{"formula": "reaction Ru(acac)2(CO)2* → Ru(acac)2(CO)* + CO* on Ru(0001) precovered with 5.0 H per nm²", "case": "1.59 nm² cell, acac: acetylacetonate", "xc": "harmonic transition-state theory on r2SCAN+rVV10//rev-vdW-DF2", "remark": "the same calculation in rev-vdW-DF2 missed its lab check on clean surfaces' barriers; the search may have missed a lower arrangement of the layer; may be too fast, as any rise to the separated fragments isn't counted", "log10 of the forward rate coefficient in s⁻¹ at 200 °C": 10.7, "log10 of the forward rate coefficient in s⁻¹ at 300 °C": 11.0, "log10 of the forward rate coefficient in s⁻¹ at 400 °C": 11.3}
{"formula": "reaction MoCp2* → Mo(cyclo[CCHCHCHCH])(Cp)* + H* on Si-terminated tetragonal MoSi2(112)", "xc": "harmonic transition-state theory on optB88-vdW//rev-vdW-DF2", "remark": "the same calculation in rev-vdW-DF2 missed its lab check on barriers; the barrier may be too low, as DFT didn't follow the whole path", "log10 of the forward rate coefficient in s⁻¹ at 200 °C": -1.5, "log10 of the forward rate coefficient in s⁻¹ at 300 °C": 1.0, "log10 of the forward rate coefficient in s⁻¹ at 400 °C": 2.7, "log10(k_rev/s⁻¹) at 300 °C, per site at unit coverages": -6.4}
{"formula": "the reaction SiCl3CH3* → SiCl2CH3* + Cl* on Mo(110)", "xc": "harmonic transition-state theory on rev-vdW-DF2", "remark": "this method missed its lab check on barriers; the saddle is mainly another motion than the bond's breaking", "log10 of the forward rate coefficient in s⁻¹ at 200 °C": 10.0, "log10 of the forward rate coefficient in s⁻¹ at 300 °C": 10.3, "log10 of the forward rate coefficient in s⁻¹ at 400 °C": 10.6, "log10(k_rev/s⁻¹) at 300 °C, per site at unit coverages": -11.7, "log10 of the reaction probability per gas-surface collision at 300 °C": -0.4}
{"formula": "reaction Al(CH3CH(CH3)O)* → Al* + CH3CH(CH3)O* on Al-terminated γ-TiAl(110)", "xc": "harmonic transition-state theory on RPBE//rev-vdW-DF2", "remark": "the saddle has no imaginary mode on a rigid slab", "log10 of the forward rate coefficient in s⁻¹ at 200 °C": 0.1, "log10 of the forward rate coefficient in s⁻¹ at 300 °C": 2.2, "log10 of the forward rate coefficient in s⁻¹ at 400 °C": 3.6, "log10(k_rev/s⁻¹) at 300 °C, per site at unit coverages": 8.4}
{"formula": "the reaction Mo(CH3NCH2)(N(CH3)2)3* → Mo(N(CH3)2)3* + CH3NCH2* on Mo/N-terminated β-Mo2N(001)", "xc": "harmonic transition-state theory on RPBE//rev-vdW-DF2", "log10 of the forward rate coefficient in s⁻¹ at 200 °C": 8.6, "log10 of the forward rate coefficient in s⁻¹ at 300 °C": 9.3, "log10 of the forward rate coefficient in s⁻¹ at 400 °C": 9.9, "log10(k_rev/s⁻¹) at 300 °C, per site at unit coverages": -8.4}
{"formula": "the reaction AlH2(acac)* → AlH(acac)* + H* on Ir(111)", "case": "acac: acetylacetonate", "xc": "harmonic transition-state theory on r2SCAN+rVV10//rev-vdW-DF2", "remark": "the same calculation in rev-vdW-DF2 missed its lab check on barriers; a bond is so stretched that an adsorbate may be little more than its pieces", "log10 of the forward rate coefficient in s⁻¹ at 200 °C": 12.6, "log10 of the forward rate coefficient in s⁻¹ at 300 °C": 12.7, "log10 of the forward rate coefficient in s⁻¹ at 400 °C": 12.8}
{"formula": "reaction C2* → 2 C* on Si-terminated PtSi(011) (axes b < a < c)", "xc": "harmonic transition-state theory on r2SCAN+rVV10//rev-vdW-DF2", "remark": "the same calculation in rev-vdW-DF2 missed its lab check on barriers; the surface itself rearranges", "log10 of the forward rate coefficient in s⁻¹ at 200 °C": -17.1, "log10 of the forward rate coefficient in s⁻¹ at 300 °C": -11.9, "log10 of the forward rate coefficient in s⁻¹ at 400 °C": -8.3, "log10(k_rev/s⁻¹) at 300 °C, per site at unit coverages": 3.1}
{"formula": "the reaction HCl* + O* → OH* + Cl* on Rh(111)", "xc": "harmonic transition-state theory on rev-vdW-DF2", "remark": "this method missed its lab check on barriers; no saddle, as the path falls straight to the products", "log10(k_f/s⁻¹) at 200 °C, per site at unit coverages": 11.8, "log10(k_f/s⁻¹) at 300 °C, per site at unit coverages": 11.6, "log10(k_f/s⁻¹) at 400 °C, per site at unit coverages": 11.6, "log10(k_rev/s⁻¹) at 300 °C, per site at unit coverages": 3.1}
{"formula": "CH3CH(O)CHN(CH2)CH2* → CH3CHCHN(CH2)CH2* + O* on the Si-terminated NiSi2(111) surface", "xc": "harmonic transition-state theory on r2SCAN+rVV10//rev-vdW-DF2", "remark": "the same calculation in rev-vdW-DF2 missed its lab check on barriers", "log10 of the forward rate coefficient in s⁻¹ at 200 °C": 2.7, "log10 of the forward rate coefficient in s⁻¹ at 300 °C": 4.7, "log10 of the forward rate coefficient in s⁻¹ at 400 °C": 6.0}
{"formula": "the reaction W(C2H5)F3* → WF3* + C2H5* on W(110)", "xc": "harmonic transition-state theory on RPBE//rev-vdW-DF2", "log10 of the forward rate coefficient in s⁻¹ at 200 °C": 6.9, "log10 of the forward rate coefficient in s⁻¹ at 300 °C": 8.0, "log10 of the forward rate coefficient in s⁻¹ at 400 °C": 8.8, "log10(k_rev/s⁻¹) at 300 °C, per site at unit coverages": 4.2}
{"formula": "the reaction Al(C2H5)2Cl* → Al(C2H5)2* + Cl* on Al-terminated Al3Ti(110)", "xc": "harmonic transition-state theory on r2SCAN+rVV10//rev-vdW-DF2", "remark": "the same calculation in rev-vdW-DF2 missed its lab check on barriers; only an estimate, as no saddle converged", "log10 of the forward rate coefficient in s⁻¹ at 200 °C": 12.8, "log10 of the forward rate coefficient in s⁻¹ at 300 °C": 12.7, "log10 of the forward rate coefficient in s⁻¹ at 400 °C": 12.7, "log10(k_rev/s⁻¹) at 300 °C, per site at unit coverages": 12.4, "log10 of the reaction probability per gas-surface collision at 300 °C": 0.0}
{"formula": "the reaction CH3CH* → CH2CH* + H* on N/Ti-terminated TiN(100)", "xc": "harmonic transition-state theory on r2SCAN+rVV10//rev-vdW-DF2", "remark": "the same calculation in rev-vdW-DF2 missed its lab check on barriers", "log10 of the forward rate coefficient in s⁻¹ at 200 °C": 2.4, "log10 of the forward rate coefficient in s⁻¹ at 300 °C": 4.3, "log10 of the forward rate coefficient in s⁻¹ at 400 °C": 5.6, "log10(k_rev/s⁻¹) at 300 °C, per site at unit coverages": 4.3}
{"formula": "scission of chemisorbed SiI into I and Si adatoms on Si-terminated NbSi2(10-12)", "xc": "harmonic transition-state theory on optB88-vdW//rev-vdW-DF2", "remark": "the same calculation in rev-vdW-DF2 missed its lab check on barriers; a pose with a barely broken bond is lower; the saddle is mainly another motion than the bond's breaking", "log10 of the forward rate coefficient in s⁻¹ at 200 °C": 7.6, "log10 of the forward rate coefficient in s⁻¹ at 300 °C": 8.5, "log10 of the forward rate coefficient in s⁻¹ at 400 °C": 9.0}
{"formula": "the reaction Al(CH3)3Cl* → Al(CH3)2Cl* + CH3* on Al/Co-terminated CoAl(110)", "xc": "harmonic transition-state theory on rev-vdW-DF2", "remark": "this method missed its lab check on barriers; no saddle, as the path falls straight to the products; further bonds break past the saddle", "log10 of the forward rate coefficient in s⁻¹ at 200 °C": 7.8, "log10 of the forward rate coefficient in s⁻¹ at 300 °C": 8.2, "log10 of the forward rate coefficient in s⁻¹ at 400 °C": 8.5, "log10(k_rev/s⁻¹) at 300 °C, per site at unit coverages": -0.7}
{"formula": "reaction SiCH3* + H* → CH4* + Si* on Si-terminated C54-TiSi2(111)", "xc": "harmonic transition-state theory on optB88-vdW//rev-vdW-DF2", "remark": "the same calculation in rev-vdW-DF2 missed its lab check on barriers", "log10(k_f/s⁻¹) at 200 °C, per site at unit coverages": -10.2, "log10(k_f/s⁻¹) at 300 °C, per site at unit coverages": -6.1, "log10(k_f/s⁻¹) at 400 °C, per site at unit coverages": -3.2}
{"formula": "reaction Mo((CH3)3CN)2* → Mo(CH3C(CH2)(CH3)N)((CH3)3CN)* + H* on Si-terminated Mo3Si(110)", "xc": "harmonic transition-state theory on rev-vdW-DF2", "remark": "this method missed its lab check on barriers", "log10 of the forward rate coefficient in s⁻¹ at 200 °C": 3.2, "log10 of the forward rate coefficient in s⁻¹ at 300 °C": 4.8, "log10 of the forward rate coefficient in s⁻¹ at 400 °C": 6.0, "log10(k_rev/s⁻¹) at 300 °C, per site at unit coverages": 8.9}
{"formula": "Al(C2H5)3* + TaCl5* → Al(C2H5)3Cl* + TaCl4* on Al3Ta(110) (Al termination)", "xc": "harmonic transition-state theory on r2SCAN+rVV10//rev-vdW-DF2", "remark": "the same calculation in rev-vdW-DF2 missed its lab check on barriers; the program warned about an electronic state; close to its periodic image, so may depend on the cell's size; a lower path, on which other bonds change too, may exist; a much lower path may exist; no saddle was found on the path; further bonds break past the saddle", "log10(k_f/s⁻¹) at 200 °C, per site at unit coverages": -6.9, "log10(k_f/s⁻¹) at 300 °C, per site at unit coverages": -3.4, "log10(k_f/s⁻¹) at 400 °C, per site at unit coverages": -0.8, "log10(k_rev/s⁻¹) at 300 °C, per site at unit coverages": -8.8}
{"formula": "the reaction CoH(PF3)4* → Co(PF3)4* + H* on Si-terminated CoSi2(111)", "xc": "harmonic transition-state theory on optB88-vdW//rev-vdW-DF2", "remark": "the same calculation in rev-vdW-DF2 missed its lab check on barriers", "log10 of the forward rate coefficient in s⁻¹ at 200 °C": 5.1, "log10 of the forward rate coefficient in s⁻¹ at 300 °C": 6.6, "log10 of the forward rate coefficient in s⁻¹ at 400 °C": 7.6, "log10 of the reaction probability per gas-surface collision at 300 °C": -4.9}
{"formula": "SiH2N(CH3)2* dissociation to SiHN(CH3)2* + H* over Si-terminated TiSi(210) (lattice constants b < c < a)", "xc": "harmonic transition-state theory on optB88-vdW//rev-vdW-DF2", "remark": "the same calculation in rev-vdW-DF2 missed its lab check on barriers", "log10 of the forward rate coefficient in s⁻¹ at 200 °C": 10.2, "log10 of the forward rate coefficient in s⁻¹ at 300 °C": 10.7, "log10 of the forward rate coefficient in s⁻¹ at 400 °C": 11.1, "log10(k_rev/s⁻¹) at 300 °C, per site at unit coverages": 11.2}
{"formula": "AlCl* + H* -> Al* + HCl* on NiAl(110) (Al/Ni termination)", "xc": "harmonic transition-state theory on optB88-vdW//rev-vdW-DF2", "remark": "the same calculation in rev-vdW-DF2 missed its lab check on barriers", "log10(k_f/s⁻¹) at 200 °C, per site at unit coverages": -10.3, "log10(k_f/s⁻¹) at 300 °C, per site at unit coverages": -6.2, "log10(k_f/s⁻¹) at 400 °C, per site at unit coverages": -3.3, "log10(k_rev/s⁻¹) at 300 °C, per site at unit coverages": 11.6}
{"formula": "the reaction HCO* → CO* + H* on Co(0001)", "xc": "harmonic transition-state theory on optB88-vdW//rev-vdW-DF2", "remark": "the same calculation in rev-vdW-DF2 missed its lab check on barriers; the saddle is mainly another motion than the bond's breaking", "log10 of the forward rate coefficient in s⁻¹ at 200 °C": 11.8, "log10 of the forward rate coefficient in s⁻¹ at 300 °C": 12.0, "log10 of the forward rate coefficient in s⁻¹ at 400 °C": 12.3, "log10(k_rev/s⁻¹) at 300 °C, per site at unit coverages": 1.3}
{"formula": "reaction Ta(N(CH3)2)4N* + H* → Ta(N(CH3)2)3N* + HN(CH3)2* on N-terminated ε-TaN(10-11)", "xc": "harmonic transition-state theory on optB88-vdW//rev-vdW-DF2", "remark": "the same calculation in rev-vdW-DF2 missed its lab check on barriers", "log10(k_f/s⁻¹) at 200 °C, per site at unit coverages": -10.6, "log10(k_f/s⁻¹) at 300 °C, per site at unit coverages": -6.4, "log10(k_f/s⁻¹) at 400 °C, per site at unit coverages": -3.4, "log10(k_rev/s⁻¹) at 300 °C, per site at unit coverages": -16.4}